{"formula": "W4AuGeC2", "sg": "P-6m2, #187", "case": "in the Cr4AuGeC2 lattice", "xc": "DFT (PBEsol)", "calculated VBM–CBM gap [eV]": 0.0}